First-principles data

formula; system; functional; Si-O distance (bond to the leaving group) [Å]; magnitude of the imaginary frequency [cm-1]
the third transition state in the aqueous cleavage of the Si-O bond of SiF3-OSi(NH2)3 (a cluster model of silicon oxynitride) by H3PO4; "3 further explicit waters, etchant at 1 mol/L, associative path; at this point: 2 H transfers"; B3LYP-D4/C-PCM; 1.786; 374